Computed values

Task: estimate the r2SCAN result for half-Heusler HfCoBi in F-43m.
Answer: formation energy -0.32 eV per atom

Q: What does r2SCAN give for Ag3Au3In in Cm?
A: The formation energy is -0.12 eV per atom.

Task: estimate the r2SCAN result for Hf3Ti2NbN6 in C2/m.
Answer: formation energy -1.77 eV per atom

Task: estimate the r2SCAN result for AlSbO4 in P-421m.
Answer: formation energy -2.29 eV per atom

Q: What does PBEsol give for orthorhombic MgNi₂H₄ in Cmcm, no. 63?
A: The formation energy is -0.18 eV per atom.

Task: estimate the r²SCAN+rVV10 result for orthorhombic Y₃As₂Se in Immm, no. 71.
Answer: formation energy -1.97 eV per atom

Q: What does r2SCAN give for CoAl6Si2 in P-62m?
A: The formation energy is -0.10 eV per atom.

Task: estimate the r2SCAN result for rhombohedral HfTa₆Fe₈Sb₇ in R3, no. 146.
Answer: formation energy -0.14 eV per atom

Q: What does r2SCAN give for Sr2Ti5O12 in Amm2?
A: The formation energy is -3.36 eV per atom.

Q: What does r2SCAN give for tetragonal Zr₁₀Co₅Ir₄CuSn₂Bi₈ in P-4, no. 81?
A: The formation energy is -0.57 eV per atom.

Task: estimate the r2SCAN result for MnFe2Co in F-43m.
Answer: formation energy 0.01 eV per atom

Q: What does r2SCAN give for InSe in Cc?
A: The formation energy is -0.56 eV per atom.
In the lab, InSe (phase not stated) shows a formation enthalpy of -28.2 kcal/mol (298 K, combustion calorimetry).

Q: What does r2SCAN give for tetragonal Ga₂CN in P-4m2, no. 115?
A: The formation energy is 0.15 eV per atom.

Q: What does HSE06 give for monoclinic SiTe₂O₈ in P2, no. 3?
A: The formation energy is -1.36 eV per atom.

Task: estimate the r2SCAN result for hexagonal Ti₂TaO₃ in P-6, no. 174.
Answer: formation energy -2.38 eV per atom

Task: estimate the PBEsol result for monoclinic CoNi₂Si₆ in C2/c, no. 15.
Answer: formation energy -0.53 eV per atom

Q: What does r²SCAN+rVV10 give for rhombohedral GaAlGe₂Si₄Te₂ in R3m, no. 160?
A: The formation energy is -0.15 eV per atom.

Task: estimate the r²SCAN+rVV10 result for tetragonal Hg₄TeSeS₂ in I-42m, no. 121.
Answer: formation energy -0.18 eV per atom

Task: estimate the r²SCAN+rVV10 result for Ir5Se8 in C2/m.
Answer: formation energy -0.26 eV per atom

Task: estimate the r²SCAN+D4 result for ScZr in R-3m.
Answer: formation energy 0.06 eV per atom

Task: estimate the PBEsol result for Na2AgAlSb2 in P-4m2.
Answer: formation energy -0.27 eV per atom

Task: estimate the r²SCAN+U result for orthorhombic CdNiPd₂O₆ in Cmmm, no. 65.
Answer: formation energy -0.86 eV per atom

Q: What does r2SCAN give for La2C3 in I-43d?
A: The formation energy is -0.30 eV per atom.

Q: What does r²SCAN+U give for monoclinic MnPtO₄ in P2₁/c, no. 14?
A: The formation energy is -1.24 eV per atom.